Simulation summary

Q: What does PET-OMAD-S (machine-learned potential) give for BaAgIn2 (No. 160)?
A: The ΔE_f is -0.31 eV per atom.

Q: What does PET-OMat-S+D3(BJ) (machine-learned potential) give for Ga2AlTe3 (No. 12) (+2.4% strain along [010], no Poisson relaxation)?
A: The ΔE vs. the undeformed cell is 3.730 meV/atom and the uniaxial stress (tension positive) is 1.609 GPa.

Task: estimate the PET-OMAD-S (machine-learned potential) result for YVS4 (No. 141) (remark: without LO-TO splitting).
Answer: maximum zone-center phonon frequency (no LO-TO splitting) 506 1/cm

Task: estimate the r2SCAN meta-GGA result for W3Ir5 (No. 38) (at the lattice parameters of V3Ir5).
Answer: lowest zone-center optical phonon frequency (negative if imaginary) 117.6 1/cm

Q: What does RPA@r2SCAN give for V2Te (No. 139)?
A: The ΔE_f is 0.01 eV per atom.

Task: estimate the GGA-PBEsol result for L12 Pd3Ag (ε_biax = -2.25% in the (001) plane).
Answer: lowest zone-center optical phonon frequency (negative if imaginary) 141.9 1/cm

Task: estimate the GGA-PBEsol result for NbAu (No. 123).
Answer: elastic constant C13 184.7 GPa, elastic constant C33 278.2 GPa, elastic constant C44 128.5 GPa, ν_VRH 0.338, longitudinal acoustic velocity (polycrystalline average) 4.573 km/s and transverse sound velocity v_t of the polycrystalline aggregate 2.265 km/s

Q: What does r2SCAN meta-GGA give for V6Pd2CuAu (No. 38) (-3% strain along [001], no Poisson relaxation)?
A: The mean NN distance is 2.552 Å, the shortest Cu–neighbor distance in the first coordination shell is 2.612 Å and the largest Cu–ligand distance in the first coordination shell is 3.098 Å.

Q: What does GGA-PBEsol give for Mn2SnSe4 (No. 10) (remark: doubtful: it relaxed to a cell whose proportions differ from the given one's by over 8%)?
A: The transverse sound velocity v_t of the polycrystalline aggregate is 2.270 km/s and the Θ_D (elastic) is 270.0 K.

Q: What does rVV10 give for Sc2OS2 (No. 36)?
A: The orientationally averaged effective hole mass (harmonic average) is 0.817 m₀, the arithmetic mean of the Voigt and Reuss shear moduli is 43.70 GPa, the aggregate Young's modulus Y (VRH) is 114.6 GPa, the ν_VRH is 0.312 and the longitudinal acoustic velocity (polycrystalline average) is 6.876 km/s.

Task: estimate the PET-OMat-S (machine-learned potential) result for zinc-blende GaN.
Answer: average κ_L at 300 K 194.3 W/m-K and isotopically pure lattice thermal conductivity κ_pure at 300 K, averaged over x, y and z 277.6 W/m-K
Measurements on GaN (hexagonal, P63mc) find a thermal conductivity of 210 W/(m K).

Q: What does HSE06 hybrid DFT give for PbP (No. 12)?
A: The computed electronic band gap is 0.00 eV.